Simulation summary

At the HSE06 hybrid DFT level, Br_O in baddeleyite-type HfO2 (charge +2, spin 1/2, on the O site with 3 Hf at a mean 2.08 Å, about C1 symmetry, nucleus: O with 3 Hf at 2.09 to 2.16 Å, 4.42 Å from the atom with the most spin) (remark: this charge is never the stable one) shows a net p spin on the atom (in its PAW sphere) of 0.020 electrons.
According to HSE06 hybrid DFT, a Ti_Al-Hf_Al pair in AlN (charge +1, spin 1/2, about Cs symmetry, nucleus: N with 3 Al at 1.88 to 1.93 Å, 1 Ti at 2.04 Å and 1 Hf at 2.90 Å, 2.04 Å from the atom with the most spin) has a net p spin on the atom (in its PAW sphere) of 0.010 electrons.
According to HSE06 hybrid DFT, Ni_Zr in monoclinic ZrO2 (P2_1/c) (charge -2, spin 1, about C1 symmetry, nucleus: O with 3 Zr at 2.11 to 2.22 Å and 1 Ni at 2.31 Å, 2.31 Å from the atom with the most spin) has a net p spin on the atom (in its PAW sphere) of 0.017 electrons.
At the HSE06 hybrid DFT level, Cd_Ge in argutite (GeO2) (charge 0, spin 1, about D2h symmetry, nucleus: O with 2 Ge at 1.84 Å and 1 Cd at 2.04 Å, 2.04 Å from the atom with the most spin, mean of 2 alike) shows a net p spin on the atom (in its PAW sphere) of 0.183 electrons.
According to HSE06 hybrid DFT, a N_O-Li_Ga pair in beta-Ga2O3 (C2/m) (charge +2, spin 1/2, on the Ga site with 4 O at a mean 1.84 Å and the O site with 3 Ga at a mean 1.87 Å, about C1 symmetry, nucleus: N with 2 O at 1.33 to 1.34 Å, 1 Ga at 2.06 Å and 1 Li at 2.15 Å, part of the defect and with the most spin) has a net p spin on the atom (in its PAW sphere) of 0.414 electrons.
At the HSE06 hybrid DFT level, Mn_Hf in HfZrO4 (Pc) (polar orthorhombic phase, Hf and Zr in alternate (001) planes, charge -2, spin 5/2, about C1 symmetry, nucleus: O with 2 Zr at 2.11 to 2.19 Å, 1 Mn at 2.17 Å and 1 Hf at 2.18 Å, 2.17 Å from the atom with the most spin) shows a net p spin on the atom (in its PAW sphere) of 0.014 electrons.
At the HSE06 hybrid DFT level, an Al_In-Al_In pair in bixbyite In2O3 (charge +1, spin 1/2, on the In site with 6 O at a mean 2.18 Å and the In site with 6 O at a mean 2.19 Å, about C1 symmetry, nucleus: O with 1 Al at 1.88 Å and 2 In at 2.32 to 2.34 Å, with the most spin) shows a net p spin on the atom (in its PAW sphere) of 0.596 electrons.
At the HSE06 hybrid DFT level, a B_N-B_N pair in hexagonal BN (at the measured lattice, charge +1, spin 1/2, about Cs symmetry, nucleus: N with 3 B at 1.33 to 1.44 Å, 2.73 Å from the atom with the most spin) shows a net p spin on the atom (in its PAW sphere) of 0.066 electrons.
According to HSE06 hybrid DFT, a Zn_Al-Ga_Al pair in alpha-Al2O3 (R-3c) (charge +1, spin 1, about C1 symmetry, nucleus: O with 3 Al at 1.87 to 1.96 Å and 1 Zn at 1.92 Å, 2.76 Å from the atom with the most spin) (remark: HSE06, which gave the structure, may spread the hole too far) has a net p spin on the atom (in its PAW sphere) of 0.148 electrons.
According to HSE06 hybrid DFT, Ca on Y's site next to interstitial H in cubic Y2O3 (Ia-3) (charge -1, spin 1/2, on the Y site with 6 O at a mean 2.28 Å, about C1 symmetry, nucleus: O with 4 Y at 2.26 to 2.31 Å and 1 H at 2.51 Å, 2.51 Å from the atom with the most spin) (remark: this charge is never the stable one) has a net p spin on the atom (in its PAW sphere) of 0.044 electrons.
According to HSE06 hybrid DFT, As on N's site next to Zn on Ga's site in wurtzite GaN (P63mc) (charge 0, spin 1/2, about Cs symmetry, nucleus: N with 3 Ga at 1.92 to 1.93 Å and 1 Zn at 1.96 Å, 3.27 Å from the atom with the most spin) has a net p spin on the atom (in its PAW sphere) of 0.047 electrons.